Computed values

- Ca2LaGa6 in P6/mmm, (10-10) surface, film thickness 19.1 Å: HSE06 theoretical band gap 0.00 eV
- PdAu2Zn2 in R-3m, (10-11) surface, film thickness 10.8 Å: HSE06 theoretical band gap 0.00 eV
- HfH2Se2 in C2/m: HSE06 theoretical band gap 1.37 eV
- Rb2ReBr6 in Fm-3m, (110) surface, film thickness 11.1 Å: optPBE-vdW (remark: not the ground state) theoretical band gap 0.83 eV